rock-salt BaO [Fm-3m, #225]; DD-r2SCANH; calculated widest gap near the Fermi level: 4.091 eV; calculated gap between filled and empty levels: 4.091 eV [lab value: band gap = 3.8 eV (cubic, 300 K)]
YAlSi₂(10-11) surface [P-3m1, #164], d_slab = 16.9 Å; PBEsol; surface energy: 1.51 J/m²
Y6RuI10 [P-1], neutral Y vacancy (site 2 of 3), 34-atom cell; PBEsol (remark: doubtful: the cell isn't fully relaxed); net spin moment of the cell: 1.009 μB; largest spin moment on one atom: 0.140 μB
Y₂RuIr₃Ga₄ [P-4m2, #115], neutral missing Ga atom (VGa) (site 2 of 3), 30-atom simulation cell; HSE06; density of states within about 0.4 eV of the Fermi level: 0.400 states/eV per atom
Ti₄Ni₂O [Fd-3m, #227], Cu at the Ni position (CuNi), substitution level 1/8; PBEsol+DMFT; largest lasting moment of a d shell in the paramagnet: 0.386 μB; largest instantaneous moment of a d shell: 1.663 μB
HfZrTiNi₄As₄ [Pm, #6]; r²SCAN (remark: doubtful: the average over energy may be far from the value at the Fermi level itself, and can even change the other way); density of states within about 0.4 eV of the Fermi level: 0.371 states/eV per atom
Zr₂NiSi₂ [C2/m, #12]; PET-OMat-S (machine-learned potential); formation energy: -0.93 eV per atom
Mg₂Sc₃Pd₄(0001) surface [P-3m1, #164], d_slab = 8.7 Å; rev-vdW-DF2; work function: 2.73 eV
MgPt2Ga [P63/mmc]; PET-OMat-S (machine-learned potential); volume: 17.1 Å³ per atom
CdC2O4 [P21/c], P substituting for C, 1 in 8; r2SCAN+D3(BJ); substitution energy: -0.29 eV
ZrGaAl₂ [P4/mmm, #123], neutral missing Zr atom (VZr), 32 atoms per supercell, pure elements as reference; MACE-MPA-0 (machine-learned potential); formation energy: 1.82 eV
HfSn₂GeO₈ [P-4m2, #115], Cl at the O position (ClO) (next to 1 Hf and 2 Sn), substitution level 1/16; HSE06; calculated widest gap near the Fermi level: 2.420 eV; calculated gap between filled and empty levels: 0.000 eV